At the r²SCAN level, Sr2Cu2Sn (space group Immm) shows a nearest-neighbour Cu–Cu distance of 2.54 angstrom, a shortest Cu–Sn bond length of 2.82 angstrom and a shortest Sr–Cu bond length of 3.22 angstrom.

According to r²SCAN, LaNi4Cu (space group Cmmm) has an ωp of 3.62 eV, a root-mean-square Fermi velocity of 3.12 ×10⁵ m/s, an electrical resistivity times electron MFP of 13.2 ×10⁻¹⁶ Ω m², a smallest intraband plasma frequency of 3.01 eV, a maximum plasma frequency of 4.11 eV and an electrical resistivity times electron mean free path (ρ·λ) for transport along the best axis of 10.9 ×10⁻¹⁶ Ω m².